Calculated properties

compound & symmetry & case & method & result \\
\hline
Pt$_3$NbS$_6$Se$_2$ & P2/m, #10 & pressure: 4 GPa & PBE+D3(BJ) & longest Pt bond length in the first coordination shell 2.535 Å; relative volume variation -6.771 % \\
ZrTaCN & P4/mmm & +0.8% uniaxial strain along [001] & PBEsol & average DOS within approximately ±0.2 eV of the Fermi level 0.326 states/eV per atom; average Fermi velocity 8.752 10⁵ m/s; strain energy E$_s$ 1.112 meV per atom; uniaxial tensile stress (negative in compression) 4.457 GPa \\
YLuO3 & P-3m1 & - & MACE-MPA-0 (machine-learned potential) & formation energy from the elements -3.7 eV per atom \\
gold(III) oxide & Fdd2, #43 & - & HSE06@PBE & calculated VBM–CBM gap 2.5 eV \\